Simulation summary

* Ag$_{2}$Ge$_{2}$Sb$_{2}$Se$_{5}$S in #4: r²SCAN shear modulus 12 GPa, modulus of elasticity in tension 32 GPa
* Y$_{2}$Mo$_{4}$O$_{15}$ in #14: r²SCAN shear modulus 28 GPa, modulus of elasticity in tension 71 GPa
* YHf$_{3}$O$_{3}$N$_{3}$ in #148: r²SCAN shear modulus 88 GPa, modulus of elasticity in tension 231 GPa
* Li$_{4}$Lu$_{2}$HfPt$_{9}$Be$_{38}$ in #44: r²SCAN shear modulus 134 GPa, modulus of elasticity in tension 309 GPa
* W$_{3}$NiB$_{3}$ in #63: r²SCAN shear modulus 215 GPa, modulus of elasticity in tension 535 GPa
* CoPt3 in Pm-3m: r²SCAN shear modulus 96 GPa, modulus of elasticity in tension 255 GPa
* tetraphosphorus triselenide (P$_{4}$Se$_{3}$) in #62: r2SCAN+rVV10 shear modulus 4 GPa, modulus of elasticity in tension 11 GPa
* Tm$_{3}$S$_{4}$ in #12: r2SCAN+rVV10 shear modulus 46 GPa, modulus of elasticity in tension 113 GPa
* TiTaMo in #12: r²SCAN shear modulus 73 GPa, modulus of elasticity in tension 195 GPa
* Ca$_{2}$ScTaO$_{6}$ in #11: r²SCAN shear modulus 97 GPa, modulus of elasticity in tension 243 GPa
* BaAl2O4 in P6322: r2SCAN+rVV10 shear modulus 44 GPa, modulus of elasticity in tension 114 GPa
* ReIrBe$_{2}$ in #225: r²SCAN shear modulus 93 GPa, modulus of elasticity in tension 245 GPa
* BiTaS$_{2}$ in #194: r2SCAN+rVV10 shear modulus 27 GPa, modulus of elasticity in tension 75 GPa
* Ti$_{2}$B$_{2}$C in #166: r²SCAN shear modulus 236 GPa, modulus of elasticity in tension 542 GPa
* bismuth indate (BiInO$_{3}$) in #33: r²SCAN shear modulus 48 GPa, modulus of elasticity in tension 126 GPa
* silver metatitanate (Ag$_{2}$TiO$_{3}$) in #193: r2SCAN+U shear modulus 29 GPa, modulus of elasticity in tension 79 GPa